Calculated properties

C15 CaAl2 (Fd-3m) by r2SCAN -> electron-phonon resistivity at 300 K 10.0 μΩ cm
FeB-type MnB (Pnma) by PBEsol -> electron-phonon resistivity at 300 K 25.0 μΩ cm [observed: resistivity = 57 μΩ cm (293 K)]
PtYAs (P63/mmc, hexagonal) by PBEsol+SOC -> electron-phonon resistivity at 300 K 52.0 μΩ cm
RhTiSi (Pnma, orthorhombic) by r2SCAN -> electron-phonon resistivity at 300 K 110.0 μΩ cm
Ga5PtSc3 (P-62m, hexagonal) by PBEsol+SOC -> electron-phonon resistivity at 300 K 28.0 μΩ cm
Ge5Te6 (R-3m, rhombohedral) by PBEsol+SOC -> electron-phonon resistivity at 300 K 60.0 μΩ cm
InPd2Sm2 (P4/mbm, tetragonal) by r2SCAN -> electron-phonon resistivity at 300 K 39.0 μΩ cm
Sn2IrEu (Cmcm, orthorhombic) by PBEsol -> electron-phonon resistivity at 300 K 33.0 μΩ cm
L12 Pt3Y (Pm-3m, cubic) by r2SCAN -> electron-phonon resistivity at 300 K 14.0 μΩ cm
WC-type vanadium(III) nitride by r2SCAN -> electron-phonon resistivity at 300 K 20.0 μΩ cm [observed: VN (cubic (A1), Fm-3m): resistivity = 86 μΩ cm]
tungsten diphosphide (C2/m, monoclinic) by r2SCAN -> electron-phonon resistivity at 300 K 49.0 μΩ cm
Cu4Sc3Ge2Si2 (Immm, orthorhombic) by r2SCAN -> electron-phonon resistivity at 300 K 16.0 μΩ cm
Zr4SiN2 (Cmcm, orthorhombic) by r2SCAN -> electron-phonon resistivity at 300 K 68.0 μΩ cm
LaAgSb2 (P4/nmm) by PBEsol+SOC -> electron-phonon resistivity at 300 K 29.0 μΩ cm
V3Ti2C4 (C2/m, monoclinic) by r2SCAN -> electron-phonon resistivity at 300 K 39.0 μΩ cm
Sn2Sc4CN (P-3m1, trigonal) by PBEsol+SOC -> electron-phonon resistivity at 300 K 19.0 μΩ cm
ScRh3B (Pm-3m) by r2SCAN -> electron-phonon resistivity at 300 K 28.0 μΩ cm
Ga4Ir4Sr3 (I-43m, cubic) by PBEsol+SOC -> electron-phonon resistivity at 300 K 120.0 μΩ cm
In2Sc2N (R-3m, rhombohedral) by r2SCAN -> electron-phonon resistivity at 300 K 22.0 μΩ cm
ZrNi2Sb (P63/mmc, hexagonal) by r2SCAN -> electron-phonon resistivity at 300 K 56.0 μΩ cm
Ni3La2Si2 (P21/c, monoclinic) by PBEsol -> electron-phonon resistivity at 300 K 170.0 μΩ cm
BiAuYb (P63mc, hexagonal) by r2SCAN -> electron-phonon resistivity at 300 K 87.0 μΩ cm
In2Ca2Sr2N (I41/amd, tetragonal) by r2SCAN -> electron-phonon resistivity at 300 K 58.0 μΩ cm
ZrSi2 (Pnma) by r2SCAN -> electron-phonon resistivity at 300 K 29.0 μΩ cm [observed: ZrSi2 (phase not stated): resistivity = 35 μΩ cm (single crystal, high-purity bulk)]